Compound	Space group	Case	Method	Result
Cr<sub>3</sub>GaTiSe<sub>8</sub>	R3m	neutral Ga interstitial, 26-atom cell	B3LYP	net spin magnetic moment per cell 18.98 Bohr magnetons; largest local magnetic moment (spin contribution) 3.112 Bohr magnetons
Ba3LaAu4	P4/mmm	-	r2SCAN+SOC	DOS near E<sub>F</sub> (about ±0.4 eV) 0.717 states/eV per atom